When the 4H polytype of SiC (P6₃mc) in which bismuth occupies 1.56% of the carbon sites (7.6×10²⁰ dopants per cm³) (periodic supercell, dopant charge state q = 0, h site next to 4 Si, undoped r2SCAN cell parameters, site point group 3m, SOC not included) is calculated with HSE06 on r2SCAN geometries (remark: not checked against measurements; another form is close in energy, and other methods may prefer it; the valence band edge is ill-defined), the calculated mean energy of the second-lowest Bi p level in the gap (above the valence band edge) is 0.46 eV, the calculated bottom of the second-lowest Bi p level in the gap (above the valence band edge) is 0.42 eV, the calculated top of the second-lowest Bi p level in the gap (above the valence band edge) is 0.53 eV, the filling of the second-lowest Bi p level in the gap is 100 % and the share on Bi of the second-lowest Bi p level in the gap is 27 %.

When GaN:Bi (P63mc, [Bi] = 2.7×10²¹ cm⁻³, 6.25% of N sites) (periodic dopants in the neutral charge state, lattice vectors of the r2SCAN-relaxed undoped host, spin-orbit effects omitted) is calculated with HSE06 on r2SCAN geometries (remark: not checked against measurements), the calculated mean energy of the second-lowest Bi p level in the gap (above the valence band edge) is 2.44 eV, the calculated bottom of the second-lowest Bi p level in the gap (above the valence band edge) is 2.43 eV, the calculated top of the second-lowest Bi p level in the gap (above the valence band edge) is 2.46 eV, the filling of the second-lowest Bi p level in the gap is 100 % and the share on Bi of the second-lowest Bi p level in the gap is 38 %.